D019 SnV₃
functional: DFT-PBE
calculated band-gap energy: 0.00 eV
measured: SnV3 (A15, Pm-3n): band gap = 0 eV (a metal, no gap)

CdMg₂Ru (Fm3̄m, No. 225)
functional: r²SCAN+rVV10
calculated band-gap energy: 0.00 eV

AgBaFS (P4/nmm, No. 129)
functional: DFT-r2SCAN
calculated band-gap energy: 1.90 eV

ferruccite (BF₄Na) (Cmcm, No. 63)
functional: an optimally tuned hybrid
calculated band-gap energy: 14.95 eV

Cl₆Na₃Ti (P2₁/c, No. 14)
functional: DFT-r2SCAN
calculated band-gap energy: 0.72 eV

beta-BaF₆Zr
functional: DFT-HSE06
calculated band-gap energy: 8.64 eV

GeLiPtY (F4̄3m, No. 216)
functional: DFT-PBE
calculated band-gap energy: 0.00 eV

AgDySe₂ (P2₁2₁2₁, No. 19)
functional: DFT-HSE06
remark: 4f levels left out
calculated band-gap energy: 1.99 eV

IrSeSn (P2₁/c, No. 14)
functional: DFT-PBE
calculated band-gap energy: 0.49 eV

RuS₂ (I4̄m2, No. 119)
functional: DFT-HSE06
calculated band-gap energy: 0.89 eV
measured: RuS2 (Pa-3): band gap = 1.4 eV

orthorhombic InLaO₃
functional: DD-r²SCANH with spin-orbit coupling
calculated band-gap energy: 5.24 eV

CrH₂MnO₄ (Cc, No. 9)
functional: PBE+U
calculated band-gap energy: 1.06 eV